Computed values

Q: What does r2SCAN+D4 give for Ag3SO4F (space group P-43m) (-3% uniaxial strain along [110], other dimensions held)?
A: The E_strain is 3.707 meV/atom and the uniaxial stress (+ tensile, − compressive) is -3.031 GPa.

Q: What does B1WC give for As2 Ga3 In3 P4 (space group Pmm2, #25)?
A: The calculated energy band gap is 1.38 eV.

Q: What does WC give for Hf1 N6 Nb2 V3 (space group P312, #149) (remark: doubtful)?
A: The magnetization M is 0.05 μ_B/atom.

Q: What does r²SCAN give for Ir1 Nb1 Ta2 (space group Fm-3m, #225)?
A: The calculated energy band gap is 0.00 eV.

Task: estimate the PET-OMAD-S+D3(BJ) (machine-learned potential) result for HfZrS4 (space group P-3m1).
Answer: mean atomic volume 20.3 Å³/atom

Q: What does HSE06 give for Ag2 O6 Si1 Te1 (space group R3, #146)?
A: The lowest optical-branch frequency at the BZ center (negative for an imaginary mode) is 79.40 1/cm.

Q: What does LDA+SOC give for Rh?
A: The D(E) averaged from about 0.4 eV below to about 0.4 eV above E_F is 1.408 states/eV per atom.

Q: What does GGA-PBEsol give for Y5Ga (space group P4/mmm)?
A: The D(E) averaged from about 0.2 eV below to about 0.2 eV above E_F is 1.299 states/eV per atom, the Voigt–Reuss–Hill shear modulus is 26.81 GPa, the E_Hill is 67.45 GPa, the C11 is 81.45 GPa, the C12 is 20.60 GPa and the C13 is 37.82 GPa.

Task: estimate the r²SCAN result for C2 Si1 Zr1 (space group P3m1, #156) (at 10 GPa).
Answer: lowest optical-branch frequency at the BZ center (negative for an imaginary mode) 173.7 1/cm, directionally averaged lattice thermal conductivity κ_L at 300 K 43.15 W/m·K, κ_lat ⊥ c at 300 K 52.51 W/m·K, c-axis lattice thermal conductivity at 300 K 24.41 W/m·K and average κ_L at 300 K (isotopically pure) 45.72 W/m·K

Task: estimate the LDA result for Ni1 Si2 (space group Fm-3m, #225) (+3.6% biaxial strain in the (111) plane, other dimensions held) (remark: without LO-TO splitting).
Answer: maximum zone-center phonon frequency (no LO-TO splitting) 309 1/cm

Task: estimate the optB88-vdW result for Mo1 O2 (space group R3m, #160).
Answer: lowest optical-branch frequency at the BZ center (negative for an imaginary mode) 461.7 1/cm

Q: What does GGA-PBEsol give for Cd2Zn3O5 (space group R3m)?
A: The lowest optical-branch frequency at the BZ center (negative for an imaginary mode) is 28.92 1/cm.